Compound & Symmetry & Case & Functional & Remark & Result \\
\hline
FeCr3S6 & P-1, #2 & - & r2SCAN meta-GGA & - & average volume per atom 18 Å³/atom \\
SrCaFe2O6 & Fm-3m, #225 & - & r2SCAN+U & - & net magnetic moment μ 0.8 Bohr magnetons per atom \\
Ni3Sn10As10 & P3m1, #156 & - & r2SCAN meta-GGA & - & average volume per atom 22 Å³/atom \\
Zr2AsTe2 & R-3m, #166 & - & r2SCAN+D4 & - & calculated energy band gap 0.0 eV \\
Sr2MgPoO6 & P21/c, #14 & - & DD-r2SCANH with spin-orbit coupling & - & calculated energy band gap 3.9 eV \\
Co2BiTe & P-6m2, #187 & - & r2SCAN meta-GGA & - & maximum atomic magnetic moment μ_max 1.58 μB; μ_0M_s 0.42 T; absolute value of the spin polarization at E_F 52 %; min(E_non-FM) − E_FM 101.9 meV per magnetic atom \\
KBaLu3O6 & C2 & - & HSE06 hybrid DFT & - & calculated energy band gap 5.3 eV \\
Ca2MgMoO6 & R3, #146 & - & r2SCAN meta-GGA & - & theoretical density 4.24 g cm⁻³; signed distance to the hull of all other phases (positive above) 23 meV atom⁻¹; crystal binding energy relative to isolated atoms 5.72 eV atom⁻¹ \\
Co4I3Br3Cl2 & P2 & - & r2SCAN+U+rVV10 & - & average volume per atom 31 Å³/atom \\
Li2SnGe2O7 & C2/c, #15 & - & r2SCAN meta-GGA & - & ΔE_f -1.9 eV atom⁻¹ \\
MnRhIrGe & P4/nmm, #129 & - & r2SCAN meta-GGA & the magnetic order is undecided & maximum atomic magnetic moment μ_max 3.85 μB; μ_0M_s 1.05 T; absolute value of the spin polarization at E_F 91 %; min(E_non-FM) − E_FM 1 meV per magnetic atom \\
AlB4O6N & P63mc, #186 & - & AFQMC on the volume (with the RPA's size correction and r2SCAN's curve) & - & equilibrium volume V_0 from auxiliary-field QMC 7.53 Å³/atom; B_AFQMC 281 GPa \\
K15F16 & I4/m, #87 & without spin polarization & r2SCAN+rVV10 & - & average volume per atom 20 Å³/atom \\
RbRh4As4 & I4/m, #87 & - & r2SCAN+rVV10 & - & ΔE_f -0.4 eV atom⁻¹ \\
Sc2ZrP2 & P-3m1, #164 & - & rev-vdW-DF2 & - & theoretical density 4.05 g cm⁻³; signed distance to the hull of all other phases (positive above) 115 meV atom⁻¹; density of states at the Fermi level 0.35 per eV per atom \\
Na2EuSiO4 & I-42m, #121 & - & r2SCAN+U, with Eu²⁺ and U = 5 eV & - & position of the lowest unoccupied 4f level (r2SCAN+U) 12.1 eV; energy position of the topmost occupied 4f state from r²SCAN+U 1.4 eV \\
Ti2ReNi9 & R-3m, #166 & - & r2SCAN meta-GGA & - & average volume per atom 11 Å³/atom \\
CsCoCl4 & I41/a, #88 & - & r2SCAN+U+rVV10 & - & theoretical density 2.84 g cm⁻³; signed distance to the hull of all other phases (positive above) 96 meV atom⁻¹ \\
LaBiS3 & Pnma, #62 & - & HSE06+D3 & - & average volume per atom 24 Å³/atom \\
Ba3AgCoFeO8 & Cm & - & r2SCAN+U & - & ΔE_f -1.9 eV atom⁻¹ \\
TaOs3 & P63/mmc, #194 & - & DFT (PBE) & - & ΔE_f -0.1 eV atom⁻¹ \\
CaThF6 & Cmme, #67 & - & r2SCAN meta-GGA & - & net magnetic moment μ 0.0 Bohr magnetons per atom \\
Gd2LuPt2 & R-3 & - & r2SCAN meta-GGA & - & K_0 83 GPa \\
RhOBr & Pmmn & - & r2SCAN+D4 & - & ΔE_f -0.6 eV atom⁻¹ \\
LiCu2Si & Fm-3m, #225 & - & r2SCAN meta-GGA & - & K_0 117 GPa \\
CaAuSb & P63/mmc, #194 & - & r2SCAN meta-GGA & - & net magnetic moment μ 0.0 Bohr magnetons per atom \\
Li4GdCd4 & I4/mmm, #139 & - & r2SCAN meta-GGA & - & average volume per atom 20 Å³/atom \\
Zr3Cu4Ge4 & Immm, #71 & - & r2SCAN meta-GGA & - & K_0 143 GPa \\
Rb2K4S3 & Ama2, #40 & - & r2SCAN meta-GGA & - & theoretical density 2.47 g cm⁻³; signed distance to the hull of all other phases (positive above) 15 meV atom⁻¹; crystal binding energy relative to isolated atoms 2.77 eV atom⁻¹ \\
Cs2Ca2TeO6 & C2/m & - & r2SCAN meta-GGA & - & average volume per atom 19 Å³/atom \\
CeNiCl6 & R-3, #148 & - & r2SCAN+U & - & ΔE_f -1.7 eV atom⁻¹ \\
CsNiInF6 & F-43m, #216 & - & r2SCAN+U & - & K_0 84 GPa \\